DFT results

[DFT (r2SCAN)] H6 Pt1 Rb2 in Fm-3m, (110) facet, film 11.9 angstroms in thickness: electron affinity = 1.4 eV
[HLE16] CdHg2S3 in Cc, (010) surface, 18.6 Å film: computed smallest direct gap = 1.557 eV
[DFT (r2SCAN)] Sn5GeSi4 in Cm, neutral Ge interstitial, 30-atom cell: largest shift of a host atom = 0.134 Å
[HISS] ordered InTe0.25Se0.375S0.375 in Cm, sheet, layer count 2: computed smallest direct gap = 1.976 eV, hole mass (harmonic mean over directions) = 0.317 m_e
[DFT-LDA] W3Mo2S10 in Cm (remark: doubtful: it includes the strain energy of another functional's geometry): formation energy = -1.1 eV per atom
[hybrid DFT (HSE06)] Ba1 Bi2 Mg2 in I4/mmm, (101) facet, film 13.2 angstroms in thickness: surface energy = 0.5 J/m²
[optB86b-vdW] FeGe2 in I4/mcm, Ru substituting for Fe, 1 in 8: density of states within about 0.4 eV of the Fermi level = 0.558 states/eV per atom, spin polarisation near the Fermi level = -25.10 %, net spin moment of the cell = 8.783 μB, largest spin moment on one atom = 1.408 μB
[SCAN] Mg2 S3 Se2 Te1 Zn4 in Cm (remark: doubtful: it includes the strain energy of another functional's geometry): formation energy = -1.0 eV per atom